According to DFT-r2SCAN, LaPtZnAl₂ (space group I4mm) has a resistivity times mean free path, ρλ (along c) of 21.84 10⁻¹⁶ Ω m².
According to DFT-r2SCAN, Sc₂TiN₂ (space group R-3m) (in the Sc₂ZrN₂ lattice) has a resistivity times mean free path, ρλ (along c) of 93.77 10⁻¹⁶ Ω m².
According to DFT-PBEsol, Ca₃ZnAg₂ (space group P4/mmm) has a resistivity times mean free path, ρλ (along c) of 9.411 10⁻¹⁶ Ω m².
At the DFT-r2SCAN level, TaWTiC₃ (space group R3) shows a resistivity times mean free path, ρλ (along c) of 9.224 10⁻¹⁶ Ω m².
At the DFT-r2SCAN level, ScAl₂Si₂ (space group P-3m1) shows a resistivity times mean free path, ρλ (along c) of 131.4 10⁻¹⁶ Ω m².
At the DFT-r2SCAN level, Sc3Pd2Au (space group P4/mmm) shows a resistivity times mean free path, ρλ (along c) of 9.528 10⁻¹⁶ Ω m².
At the DFT-r2SCAN level, YAu₂Zn₃ (space group P6/mmm) (in the YNi₂Zn₃ lattice) shows a resistivity times mean free path, ρλ (along c) of 9.595 10⁻¹⁶ Ω m².
According to DFT-PBEsol, NbTi₂C₂ (space group R-3m) has a resistivity times mean free path, ρλ (along c) of 12.18 10⁻¹⁶ Ω m².
According to AM05, Sc3C2 (space group R-3m) has a resistivity times mean free path, ρλ (along c) of 2510 10⁻¹⁶ Ω m².
At the DFT-PBEsol level, TaNi2As2 (space group P-3m1) (on the lattice of HfNi2As2) shows a resistivity times mean free path, ρλ (along c) of 11.00 10⁻¹⁶ Ω m².
At the DFT-r2SCAN level, YScGa (space group P4/nmm) shows a resistivity times mean free path, ρλ (along c) of 43.07 10⁻¹⁶ Ω m².
At the DFT-r2SCAN level, YZn2Al3 (space group P6/mmm) shows a resistivity times mean free path, ρλ (along c) of 9.999 10⁻¹⁶ Ω m².